r²SCAN gives NaLa2(CO3)3F [P-6m2] a r2SCAN work of adhesion to Pd(001) of 0.53 J m-2, a r²SCAN-calculated excess energy per unit area of the interface with Pd(001) of 2.02 J m-2 and a W_ad/W_coh with Pd(001) (r2SCAN) of 0.15.
r²SCAN predicts that BaCu2O2 [I4_1/amd] has a r2SCAN work of adhesion to Pd(001) of 1.26 J m-2, a r²SCAN-calculated excess energy per unit area of the interface with Pd(001) of 1.13 J m-2 and a W_ad/W_coh with Pd(001) (r2SCAN) of 0.36.